Calculated properties

compound; symmetry; system; method; result
W3Rh; Pm-3n; -; PBEsol; "Poisson's ratio (Hill average) 0.318; longitudinal speed of sound in a polycrystal 5.244 km/s; transverse speed of sound in a polycrystal 2.708 km/s; elastic Debye temperature 364.1 K"
Sr2PdPtSn6; Amm2; -; PBEsol; density of states within about 0.2 eV of the Fermi level 0.358 states/eV per atom
Mo3N; P6_322; with the lattice vectors of Ti3N; PBEsol; density of states within about 0.2 eV of the Fermi level 0.703 states/eV per atom
Co3PdC; Pm-3m; -; HSE06; net magnetic moment 1.26 μB per atom